DFT results

DFT-r2SCAN run on amorphous indium gallium oxide with an atomic In:Ga ratio of 2:1, O atom (bonded to 4 In; 3.87 Å from the defect) at interstitial H (charge +1; as a hydroxyl; nearest metals In at 2.6 Å, In at 2.6 Å, In at 2.8 Å, Ga at 2.8 Å and Ga at 3.0 Å) (remark: not checked against measurements; a learned potential made the glass; without the cell's charged background, about 0.2 eV higher per unit of positive charge; with the core hole its sign may differ) finished: O 1s BE shift (initial state only) vs. mean O BE of the defect-free film = -0.05 eV, initial-state O 1s core-level binding energy shift relative to the same atom in the defect-free structure = 0.03 eV
DFT-r2SCAN run on amorphous mixed oxide of indium, gallium and zinc in the atomic proportions 1:4:1, O vacancy holding one H (charge -1; with two electrons trapped on metals) (remark: not checked against measurements; a learned potential made the glass; without the cell's charged background, about 0.2 eV higher per unit of positive charge; with the core hole its sign may differ; some sites may ionize in a larger cell; some sites include a lasting rearrangement of the glass; most sites are probably less stable than at charge +1) finished: initial-state O 1s ⟨EB(with defect) − EB(without defect)⟩ over the same O atoms within 4 Å of the defect (average of 26 sites) = -0.08 eV, ΔBE(O 1s) (initial state, with defect minus without for the same atoms, mean over O at r ≤ 4 Å from the defect, min over 26 sites) = -0.22 eV, highest of 26 per-site averages of the initial-state O 1s XPS binding energy shift for oxygen within 4 Å of the defect, with respect to the same atoms in its absence = 0.06 eV
DFT-r2SCAN run on amorphous Ga-Zn oxide (Ga:Zn = 1:1), O atom (bonded to 1 Ga and 2 Zn; 2.80 Å from the defect) at an O vacancy holding two H (charge 0; as two H on metals; the missing O was bonded to 1 Ga and 2 Zn; nearest metals Ga at 1.8 Å, Zn at 2.0 Å, Zn at 2.1 Å, Zn at 2.8 Å and Zn at 3.7 Å) (remark: not checked against measurements; a learned potential made the glass; with the core hole its sign may differ) finished: O 1s BE shift (initial state only) vs. mean O BE of the defect-free film = -0.27 eV, initial-state O 1s core-level binding energy shift relative to the same atom in the defect-free structure = 0.06 eV
DFT-r2SCAN run on amorphous In-Ga oxide (In:Ga = 1:5), O atom (bonded to 1 In and 2 Ga; to 1 In and 3 Ga without the defect; 3.13 Å from the defect) at an O vacancy (charge 0; the missing O was bonded to 3 Ga; nearest metals Ga at 1.5 Å, Ga at 2.0 Å, Ga at 2.1 Å, In at 3.5 Å and Ga at 3.7 Å) (remark: not checked against measurements; a learned potential made the glass; with the core hole its sign may differ) finished: O 1s BE shift (initial state only) vs. mean O BE of the defect-free film = 0.64 eV, initial-state O 1s core-level binding energy shift relative to the same atom in the defect-free structure = -0.46 eV